Computed values

NbTaNa2O6 (space group R-3), (11-20) face, 11.1 Å film / PBE / electron affinity: 3.60 eV
ordered W0.5Mo0.5Se2 (space group Cm), ultrathin sheet, 1 layer / rev-vdW-DF2 / electron affinity: 3.93 eV
m-HfO2, (001) face, 7.9 Å film / PBEsol (remark: doubtful: a label or description may not fit the structure that was computed) / electron affinity: 2.95 eV [measured: HfO2 (phase not stated): electron affinity 2.5 eV]
KO3Br (space group R3m), (11-20) face, 8.9 Å film / PBEsol / electron affinity: 2.44 eV
AcN (space group P6_3mc), (10-10) face, 3.7 Å film / r2SCAN / electron affinity: 1.53 eV
ZnGaInO4 (space group R3m), (11-20) face, 4.9 Å film / vdW-DF-cx / electron affinity: 4.72 eV
ilmenite-type NbLiO3, (0001) face, 14.2 Å film / optB88-vdW / electron affinity: 2.99 eV [measured: NbLiO3 (R3c): electron affinity 1.5 eV]
GaAlPAs (space group P3m1), (11-20) surface, 7.9 Å film / PBEsol / electron affinity: 3.87 eV